interstitial H atom close to the interface between SiO₂ and 4H-SiC(112̄0), within amorphous SiO₂, 4.3 Å off interface 1, attached to 1 O in charge state q = +1, to 1 Si in charge state q = -1
functional: HISS
remark: one site in one model; a metastable level in HSE06; its rebonding leaves an atom further out short of a bond; the H stays a proton, with its electrons on the stack's own atoms; not converged with the cell's size; the same calculation in HSE06 missed its lab check
Fermi level above the 4H-SiC VBM at which charge states +1 and 0 have equal formation energy: 3.04 eV